Task: estimate the r²SCAN+rVV10 result for monoclinic MoSeTe [Cm, monoclinic].
Answer: a 28.16 angstrom, b 3.424 angstrom and length of lattice vector c 5.925 angstrom

Q: What does PBEsol give for tetragonal TiMoN [I4₁md, tetragonal]?
A: The a is 4.190 angstrom and the length of lattice vector c is 8.083 angstrom.

Task: estimate the rVV10 result for rhombohedral Sc₂Se₂Te [R3̄m, rhombohedral].
Answer: a 4.014 angstrom, length of lattice vector c 28.94 angstrom, ρ 4.633 g/cc, mean distance to the closest neighbouring atom 2.726 angstrom and mean layer spacing 9.646 angstrom

Q: What does PBE give for tetragonal NaBi [P4/mmm, tetragonal]?
A: The a is 3.444 angstrom, the length of lattice vector c is 4.913 angstrom, the ρ is 6.608 g/cc, the mean distance to the closest neighbouring atom is 3.444 angstrom and the shortest interatomic distance is 3.444 angstrom.
Experimentally, NaBi (P4/mmm) has a = 4.9 Å (L1_0, face-centred tetragonal cell) and a density of 6.65 g/cm³ (X-ray).

Task: estimate the PBE+D3(BJ) result for sulfur-site antimony (site 6 of 8) in trigonal W₂MoVS₈ [P3m1, trigonal] (12.5% Sb doping).
Answer: a 3.144 angstrom, length of lattice vector c 24.77 angstrom, average nearest-neighbor distance at the 3-coordinate dopant site 2.896 angstrom and change in cell volume per atom 3.191 %

Task: estimate the r2SCAN result for gallium-site germanium (site 1 of 2) in monoclinic Ga₂Se₃ (8.33% Ge doping).
Answer: a 6.743 angstrom, b 11.82 angstrom, length of lattice vector c 6.714 angstrom, average nearest-neighbor distance at the 4-coordinate dopant site 2.544 angstrom and change in cell volume per atom 1.261 %

Task: estimate the r2SCAN result for oxygen-site chlorine (site 1 of 2) in trigonal Ti₃O [P3̄1c, trigonal] (1-in-12 replacement).
Answer: a 5.161 angstrom, length of lattice vector c 9.547 angstrom, average nearest-neighbor distance at the 6-coordinate dopant site 2.295 angstrom and change in cell volume per atom 1.947 %

Q: What does PBE give for carbon-site nitrogen (site 1 of 6) in trigonal NbSiC₂ [P3m1, trigonal] (1-in-18 replacement)?
A: The a is 3.212 angstrom, the length of lattice vector c is 16.50 angstrom, the average nearest-neighbor distance at the 4-coordinate dopant site is 1.975 angstrom and the change in cell volume per atom is -0.547 %.

Task: estimate the PBE result for lead-site lithium in rhombohedral EuPbS₂ [R3̄m, rhombohedral] (25% Li doping).
Answer: a 4.166 angstrom, length of lattice vector c 20.44 angstrom, average nearest-neighbor distance at the 6-coordinate dopant site 2.961 angstrom and change in cell volume per atom -3.335 %

Q: What does PBEsol give for rhombohedral ScInGa₂O₆ [R3, rhombohedral]?
A: The a is 5.193 angstrom and the length of lattice vector c is 14.04 angstrom.

Task: estimate the PBEsol result for InBAl2Sb4 [Pmm2].
Answer: a 4.204 angstrom, b 8.548 angstrom and length of lattice vector c 6.055 angstrom

Task: estimate the r2SCAN result for Au3Cu5Sn8 [P2/m].
Answer: a 5.220 angstrom, b 4.210 angstrom and length of lattice vector c 14.69 angstrom